Calculated properties

* cubic SiGe (110) on a tetragonal Si₃Ge (112) [diamond structure (110)] substrate: r²SCAN+rVV10 work of separation 3.32 J/m², shortest distance across 2.35 Å, interface dipole 0.137 eV
* orthorhombic W₂C (101) on an orthorhombic PbZrO₃ (011) substrate: r²SCAN+rVV10 (remark: this method failed a lab check: work of separation) work of separation 2.58 J/m²
* P-62m TaN(10-11) on Im-3m Mo(110): r²SCAN+rVV10 work of separation 4.00 J/m², shortest distance across 1.96 Å, contact potential -0.621 eV
* cubic Ir₂P (111) on a hexagonal InN (10-10) substrate: r²SCAN+rVV10 (remark: this method failed a lab check: work of separation) work of separation 2.40 J/m²
* orthorhombic Na₃AgO₂ (110) on a cubic InP (110) substrate: r²SCAN+rVV10 work of separation 1.13 J/m², shortest distance across 2.07 Å, interface dipole -2.70 eV
* Fm-3m PbS(100) on R-3 CrCl3(0001): r²SCAN+rVV10 work of separation 0.286 J/m², shortest distance across 3.67 Å, interface dipole -0.383 eV
* hexagonal Zr₅Al₃C (10-10) on a cubic SrTiO₃ (100) substrate: r²SCAN+rVV10 (remark: this method failed a lab check: work of separation) work of separation 2.14 J/m²
* cubic Li₂AgSb (110) on a trigonal SiO₂ (01-11) substrate: r²SCAN+rVV10 work of separation 1.36 J/m², shortest distance across 1.78 Å, interface dipole -0.0402 eV